K2NbO6Ta (No. 160) ((0001) in-plane biaxial strain of -0.75%) was studied in DFT-LDA (remark: doubtful), where its hole mass (harmonic mean over directions) equals 1.393 m_e.
Within revPBE+D3(BJ), SiO2 (Imma) (+1.6% biaxial strain in the (100) plane, other dimensions held) (remark: doubtful) is found to have a hole mass (harmonic mean over directions) of 2.023 m_e.
Hf3O8Sn (No. 156) ((10-10) in-plane biaxial strain of -1%) was studied in GGA-PBEsol, where its hole mass (harmonic mean over directions) equals 1.742 m_e, its energy relative to the unstrained cell equals 1.409 meV/atom and its mean in-plane stress, positive in tension equals -0.694 GPa.
InGaSe2 (R3m) was studied in PBE+D3(BJ), where its hole mass (harmonic mean over directions) equals 0.129 m_e.
Ca2O5Te (No. 15) (constrained to the Pb2TeO5 lattice) was studied in GGA-PBE (remark: doubtful), where its hole mass (harmonic mean over directions) equals 4.189 m_e.
Within GGA-PBE, Cd2Zn2S3Se (Pm) is found to have a hole mass (harmonic mean over directions) of 0.336 m_e, a shear modulus (Hill average) of 21.21 GPa and a Young's modulus (Hill average) of 56.50 GPa.
Within PBEsol+SOC, RbCl (Pm-3m) (+1% biaxial strain in the (110) plane) (remark: doubtful) is found to have a hole mass (harmonic mean over directions) of 1.416 m_e.
Within DFT-LDA, Cl12Cs4GeTi (No. 166) (remark: doubtful) is found to have a hole mass (harmonic mean over directions) of 1.893 m_e.
Within GGA-PBEsol, AlInN3Sc (No. 8) (under biaxial strain of -3.6% in the (001) plane, other dimensions fixed) is found to have a hole mass (harmonic mean over directions) of 0.997 m_e, an energy relative to the unstrained cell of 48.29 meV/atom and a mean in-plane stress, positive in tension of -21.60 GPa.
InKTe2 (No. 140) (constrained to the TlInTe2 lattice) was studied in DFT-LDA, where its hole mass (harmonic mean over directions) equals 0.508 m_e.
GeSi2O6 (C2) (+2.4% uniaxial strain along [001], other dimensions held) was studied in GGA-PBEsol (remark: doubtful), where its hole mass (harmonic mean over directions) equals 3.831 m_e.
HfO6Sr2Ti (No. 87) was studied in GGA-PBEsol (remark: doubtful), where its hole mass (harmonic mean over directions) equals 1.910 m_e.
A sheet of Bi4Te3Se3 was studied in WC, where its hole mass (harmonic mean over directions) equals 1.525 m_e.
Hf3O8Zr (No. 15) was studied in RPBE (remark: doubtful), where its hole mass (harmonic mean over directions) equals 1.276 m_e.
Within GGA-PBE, Al3Ga2Sb5 (No. 8) is found to have a hole mass (harmonic mean over directions) of 0.095 m_e.
beta-N4Si3 ((10-10) in-plane biaxial strain of +1%) was studied in GFN1-xTB (tight binding), where its hole mass (harmonic mean over directions) equals 1.694 m_e, its energy relative to the unstrained cell equals 2.417 meV/atom and its mean in-plane stress, positive in tension equals 3.386 GPa.
Within r2SCAN meta-GGA, AgTaO3 (Pm-3m) is found to have a hole mass (harmonic mean over directions) of 1.614 m_e.
Within r2SCAN meta-GGA, wurtzite MgS (No. 186) is found to have a hole mass (harmonic mean over directions) of 0.709 m_e and a melting point of 1801 K. When MgS (Fm-3m) is measured, the melting point is 2226 °C.
Within GGA-PBE, Al3AsGa3P5 (No. 1) (P = 1 GPa) is found to have a hole mass (harmonic mean over directions) of 0.264 m_e.
Within DFT-LDA, O3PbSn (No. 38) ((001) in-plane biaxial strain of -2.4%) is found to have a hole mass (harmonic mean over directions) of 0.716 m_e and a mean in-plane stress, positive in tension of -7.870 GPa.
Within GGA-PBEsol, a sheet of WMoO6 (-2% uniaxial strain in its plane, at right angles to a shortest lattice vector) is found to have a hole mass (harmonic mean over directions) of 1.179 m_e.
Br2Cl3Rb5 (No. 71) ((001) in-plane biaxial strain of +1%) was studied in GGA-PBE (remark: doubtful), where its hole mass (harmonic mean over directions) equals 2.038 m_e.
CaO6PbTi2 (No. 99) (uniaxially strained by -1.2% along [110]) was studied in GGA-PBEsol, where its hole mass (harmonic mean over directions) equals 0.752 m_e, its energy relative to the unstrained cell equals 1.071 meV/atom and its uniaxial stress, positive in tension equals -2.394 GPa.
trigonal As2Mg3 ((10-10) in-plane biaxial strain of -1%) was studied in PBE+D3(BJ), where its hole mass (harmonic mean over directions) equals 0.156 m_e, its energy relative to the unstrained cell equals 1.965 meV/atom and its mean in-plane stress, positive in tension equals -0.967 GPa.
Within PBE+D3(BJ), MoSe4W (No. 187) ((0001) in-plane biaxial strain of +1.5%) is found to have a hole mass (harmonic mean over directions) of 0.799 m_e, an energy relative to the unstrained cell of 5.920 meV/atom and a mean in-plane stress, positive in tension of 3.219 GPa.
Hf2S6Zr (No. 148) was studied in GGA-PBE, where its hole mass (harmonic mean over directions) equals 0.664 m_e.
Mo4Se5S3 (Cm) (+0.5% uniaxial strain along [010]) was studied in rev-vdW-DF2, where its hole mass (harmonic mean over directions) equals 0.907 m_e, its energy relative to the unstrained cell equals 0.233 meV/atom and its uniaxial stress, positive in tension equals 0.862 GPa.
O3SnTi (No. 38) was studied in GGA-PBE, where its hole mass (harmonic mean over directions) equals 0.468 m_e.
Within GGA-PBE, Si7Sn3 (No. 44) is found to have a hole mass (harmonic mean over directions) of 0.157 m_e.
BaHf2O6Pb (No. 123) was studied in GGA-PBE (remark: doubtful), where its hole mass (harmonic mean over directions) equals 1.562 m_e.
S3W (No. 64) was studied in GGA-PBEsol, where its hole mass (harmonic mean over directions) equals 0.435 m_e.
petedunnite (CaO6Si2Zn) (No. 15) (+1.5% shear, axes [100] and [010]) was studied in GGA-PBEsol, where its hole mass (harmonic mean over directions) equals 2.448 m_e, its energy relative to the unstrained cell equals 0.403 meV/atom and its shear stress equals 0.773 GPa.